DFT results

The band of the O-H stretch of OH bonded to two Hf (one mode per cell) at the reacting site before the step O-MoF5* + H2O → O-MoF4(OH)* + HF (earlier: MoF6 binds at O-H and loses F as HF) on hydroxylated monoclinic HfO2(-111), with 2.3 terminal OH and 2.3 bridging OH per nm² (1.3 nm² cell) was studied in rev-vdW-DF2 (remark: such values missed their lab check in r2SCAN+rVV10; other bonds also changed, which the equation doesn't show), where its ν̃_harm equals 3705 1/cm.
A hydrogen interstitial defect neighboring a vacant tin site in romarchite (stannous oxide) (charge -1, C1 but nearly Cs symmetry, local vibrational mode: the highest of 3, mainly a stretch of O-H) was studied in PBEsol at r²SCAN's lattice, where its ν_harm equals 3507 1/cm.
The band of the O-H stretch of hydrogen-bonded OH bonded to Si (one mode per cell) at the reacting site after the step O-SiMe3* + AlCl3 → O-AlCl2* + SiMe3Cl (earlier: SiMe3(NMe2) binds at O-H and loses NMe2 as HNMe2) on α-cristobalite SiO2(101) with 4.9 single silanols per nm² (1.6 nm² cell) was studied in rev-vdW-DF2 (remark: such values missed their lab check in r2SCAN+rVV10; the product may have lower forms), where its ν̃_harm equals 3464 1/cm.
Within PBEsol at r²SCAN's lattice, a substitutional nitrogen impurity at the oxygen site neighboring a substitutional aluminum impurity at the germanium site in argutite (germanium oxide) (charge +4, C1 symmetry, local vibrational mode: the 2nd highest of 4 found about its light atoms, an asymmetric O-N-O stretch) (remark: its lab check passed, but had no case like this; the defect has a further local mode, which wasn't calculated; further local modes may be missing) is found to have a ν_harm of 1160 1/cm.
The band of the symmetric Si-C stretch of CH3 bonded to Si (one mode per cell) at the reacting site after the step O-H* + SiMe3Cl → O-SiMe3* + HCl on hydroxylated α-Al2O3(0001) with a bridging OH density of 15.3 nm⁻² (lateral cell size 1.4 nm²) was studied in GGA-PBEsol (remark: such values missed their lab check in r2SCAN+rVV10; the product may have lower forms; less sure, as it couples to atoms that were held), where its ν̃_harm equals 628 1/cm.
Within rev-vdW-DF2, the band of the rock of CH3 bonded to N (the 2nd highest in wavenumber of 3 such; 3 modes per cell) at the reacting site after the step O-H* + Hf(NMe2)4 → O-Hf(NMe2)3* + HNMe2 on β-Si3N4(0001) with 6.0 OH and 6.0 NH per nm² (1.5 nm² cell) (remark: such values missed their lab check in r2SCAN+rVV10; the product may have lower forms) is found to have an intensity-weighted average harmonic wavenumber of 1117 1/cm.
A substitutional silicon impurity at the indium site neighboring a substitutional gallium impurity at the indium site in c-indium sesquioxide (charge +1, C1 symmetry, local vibrational mode: the highest of 4 found about its light atoms, mainly a stretch of O-Si) was studied in HSE06 at r²SCAN's lattice (remark: its lab check passed, but had no case like this), where its ν_harm equals 828 1/cm.
The band of the Al-O stretch of O bonded to Al, C and Ru (one mode per cell) at the reacting site after the step AlMe2(OiPr) → AlMe(OiPr)* + Me* on Ru(0001) with no preadsorbed species (lateral cell size 1.0 nm²) was studied in r²SCAN+rVV10 (remark: such values missed their lab check in r2SCAN+rVV10; the product may have lower forms), where its ν̃_harm equals 515 1/cm.
Within rev-vdW-DF2, the band of the Mo-Cl stretch of Cl bonded to two Co and Mo (one mode per cell) at the reacting site after the step MoCl5 → MoCl4* + Cl* on Co(0001) with no preadsorbed species (lateral cell size 0.8 nm²) (remark: such values missed their lab check in r2SCAN+rVV10; the product may have lower forms) is found to have a ν̃_harm of 302 1/cm.
Within HSE06 at r²SCAN's lattice, a fluorine interstitial defect neighboring a substitutional indium impurity at the gallium site in α-gallium(III) nitride (charge -1, Cs symmetry, local vibrational mode: the 3rd highest of 7 found about its light atoms, mostly of atoms other than the defect's F) (remark: further local modes may be missing) is found to have a ν_harm of 793 1/cm.
A hydrogen interstitial defect neighboring a vacant lanthanum site in hexagonal lanthanum(III) oxide (charge -2, C1 but nearly Cs symmetry, local vibrational mode: the highest of 3, mainly a stretch of O-H) was studied in PBEsol at r²SCAN's lattice, where its ν_harm equals 3624 1/cm.
Within r2SCAN meta-GGA, Mg on Zn's site next to Si on Zn's site in wurtzite ZnO in P63mc (charge +2, Cs symmetry, local vibrational mode: the highest of 9 found about its light atoms) (remark: its lab check passed, but had no case like this; further local modes may be missing) is found to have a ν_harm of 836 1/cm and a harmonic frequency with the defect's ²⁸Si replaced by ³⁰Si of 823 1/cm.
A substitutional boron impurity at the silicon site neighboring a substitutional boron impurity at the carbon site in 4H-silicon carbide (4H polytype, charge 0, Cs symmetry, local vibrational mode: the 2nd highest of 2, mostly of atoms other than the defect's B and B, in a phonon gap) was studied in RPBE at r²SCAN's lattice (remark: its lab check passed, but had no case like this), where its ν_harm equals 660 1/cm.
Within rev-vdW-DF2, the band of the Ga-O stretch of O bonded to Ga and Mo (mixed with the Mo-O stretch of O bonded to Ga and Mo; one mode per cell) at the reacting site before the step O-H* + O-MoO2Cl* → (O)2MoO2* + HCl (earlier: MoO2Cl2 binds at O-H and loses Cl as HCl) on amorphous InGaZnO4 with 6.9 OH per nm² (1.2 nm² cell) (remark: such values missed their lab check in r2SCAN+rVV10; one small patch, and a learned potential made the glass; less sure, as it couples to atoms that were held) is found to have a ν̃_harm of 463 1/cm.
Within rev-vdW-DF2, the band of the Si-H stretch of SiH bonded to three Mo (one mode per cell) at the reacting site before the step Cl* + SiH3* → SiH3Cl (earlier: SiH3Cl dissociates at its bond to Cl) on bare Mo(110) (1.1 nm² cell) (remark: such values missed their lab check in r2SCAN+rVV10) is found to have a ν̃_harm of 2126 1/cm.
A loss peak (mostly the O-H stretch of OH bonded to Si) in the infrared difference spectrum (after less before, reacting groups only, field normal to the surface, 20 cm-1 line width) of the step O-H* + Hf(NMe2)4 → O-Hf(NMe2)3* + HNMe2 on Si0.5Ge0.5(100), with OH on each dimer's Si and H on its Ge, on alternate sides of the row (lateral cell size 1.2 nm²) was studied in r²SCAN+rVV10 (remark: one random arrangement of the alloy; the product may have lower forms), where its ν̃_harm equals 3804 1/cm.
Within r2SCAN meta-GGA, a hydrogen interstitial defect neighboring a hydrogen interstitial defect in zinc blende indium(III) phosphide in F-43m, cubic (charge 0, D2d symmetry, local vibrational mode: the 2nd highest of 3, mainly a rattling of the whole H2 molecule, 2-fold degenerate) is found to have a ν_harm of 694 1/cm, an ω_harm (64-site cell, 1 k-point) of 699 1/cm and a harmonic wavenumber with deuterium substituted for both of the defect's hydrogen atoms of 495 1/cm.
A gain peak (mostly the Si-H stretch of SiH3 bonded to Si) in the infrared difference spectrum (after less before, reacting groups only, field normal to the surface, 20 cm-1 line width) of the step Si2H6(g) → Si2H5* + H* (at two bonded surface atoms (bare Si and bare Ge)) on otherwise H-covered Si(110) (1.3 nm² cell) was studied in r²SCAN+rVV10 (remark: the product may have lower forms), where its ν̃_harm equals 2193 1/cm.
Within GGA-PBEsol, a vacant molybdenum site neighboring a substitutional phosphorus impurity at the sulfur site in 2H-molybdenum(IV) sulfide (2H polytype, at the measured lattice, charge -3, C1 but nearly Cs symmetry, local vibrational mode: the highest of 2, mainly a stretch of S-P) (remark: the structure may be metastable in r2SCAN) is found to have a ν_harm of 515 1/cm.
The band of the rock of CH3 bonded to two Rh (the lower in wavenumber of 2 such; one mode per cell) at the reacting site after the step AlMe3 → AlMe2* + Me* on Rh(111) with no preadsorbed species (lateral cell size 1.0 nm²) was studied in r²SCAN+rVV10 (remark: such values missed their lab check in r2SCAN+rVV10; the product may have lower forms), where its ν̃_harm equals 666 1/cm and its harmonic wavenumber ν̃ of the deuterated analogue (D instead of H) equals 497 1/cm.
Within GGA-PBEsol, the band of the antisymmetric C-H stretch of CH3 bonded to Si (4 modes per cell) at the reacting site after the step SiMe3Cl → SiMe3* + Cl* on pristine TiN(100) (lateral cell size 1.2 nm²) (remark: such values missed their lab check in r2SCAN+rVV10; the product may have lower forms) is found to have an intensity-weighted average harmonic wavenumber of 3014 1/cm.
The band of the P-P stretch of PH2 bonded to P (one mode per cell) at the reacting site after the step PH3(g) + H* → PH2* + H2(g) (at a surface P atom; with one H on each dimer) on H-terminated In0.5Ga0.5P(001)-(2×2) (lateral cell size 1.3 nm²) was studied in r²SCAN+rVV10 (remark: the product may have lower forms), where its ν̃_harm equals 468 1/cm and its harmonic wavenumber ν̃ of the deuterated analogue (D instead of H) equals 467 1/cm.
Within r2SCAN meta-GGA, interstitial fluorine neighboring a substitutional oxygen impurity at the fluorine site in calcium fluoride in Fm-3m, cubic (charge -1, C3v symmetry, local vibrational mode: the 3rd highest of 3, mostly of atoms other than the defect's O and F) (remark: may lie within the host's longitudinal optical band) is found to have a ν_harm of 447 1/cm.
N on O's site in cubic Sc2O3 in Ia-3 (charge +2, C1 symmetry, local vibrational mode: the only one, mainly a stretch of O-N) was studied in HSE06 at r²SCAN's lattice (remark: its lab check passed, but had no case like this), where its ν_harm equals 1120 1/cm.
Within HSE06 at r²SCAN's lattice, Al on Y's site next to a vacancy of O in cubic Y2O3 in Ia-3 (charge +2, C1 symmetry, local vibrational mode: the 2nd highest of 3, mostly of atoms other than the defect's Al) (remark: its lab check passed, but had no case like this; the structure may be metastable in r2SCAN; may lie within the host's longitudinal optical band) is found to have a ν_harm of 658 1/cm.
Within RPBE, a hydrogen interstitial defect neighboring a vacant selenium site in 2H-tungsten diselenide (2H polytype, at the measured lattice, charge 0, Cs symmetry, local vibrational mode: the 2nd highest of 3, an asymmetric W-H-W stretch) is found to have a ν_harm of 1164 1/cm.
Within RPBE, an oxygen interstitial defect neighboring a nitrogen substitutional in diamond-cubic germanium (at the measured lattice, charge +1, Cs symmetry, local vibrational mode: the highest of 5, an asymmetric Ge-O-Ge stretch) is found to have an ω_harm (64-site cell, 1 k-point) of 796 1/cm.